First-principles data

1. Y6Cu16Zn7 (Fm-3m, No. 225): r2SCAN net magnetic moment μ 0.00 μB per atom
2. ordered Ba0.5Sr0.5Te0.5S0.5 (R3m, No. 160): HSE06+D3 computed minimum direct band gap 2.78 eV, crystal density 4.81 g/cm³, signed distance to the hull of all other phases (positive above) 68 meV per atom
3. Fr2O (Fd-3m, No. 227): HSE06 computed minimum direct band gap 1.78 eV, computed band gap with SOC 1.62 eV
4. Sc27GeN24 (P3m1, No. 156), face: (1 0 15): a learned potential, on slabs that it relaxed and DFT didn't weighted surface energy ⟨γ⟩ from the Wulff construction (slabs optimised with an ML potential, not with DFT) 2.20 J/m^2, surface area share of the dominant form in the equilibrium morphology (slabs relaxed by ML potential, not DFT) 38 %, equilibrium morphology flatness from MLFF-optimised slabs without DFT re-optimisation 1.49, equilibrium morphology elongation (slabs optimised with an ML potential, not with DFT) 1, Wulff shape sphericity (MLIP-relaxed slabs, no DFT relaxation) 0.90, relative area of the {1 0 15} form in the equilibrium habit, from MLP-relaxed slabs without DFT relaxation 0.00 %
5. KBaScWO6 (P4_2/mmc, No. 131): r2SCAN crystal density 6.26 g/cm³, signed distance to the hull of all other phases (positive above) 6 meV per atom, atomisation energy per atom 6.18 eV/atom
6. BaMgO2 (Cmcm, No. 63): r2SCAN net magnetic moment μ 0.00 μB per atom
7. ordered Rb0.5Na0.5CaI3 (R-3, No. 148): r²SCAN+rVV10 crystal density 3.72 g/cm³, signed distance to the hull of all other phases (positive above) 39 meV per atom, atomisation energy per atom 3.23 eV/atom
8. Co2HfSi (Fm-3m, No. 225), elements: metals: r2SCAN minimum anti-site pair energy 2.77 eV